{"compound": "the (102)[010] symmetric tilt grain boundary in C11b WSi2", "method": "PBEsol", "remark": "not checked against measurements; a lower structure may exist", "work of separation [J/m²]": 3.24}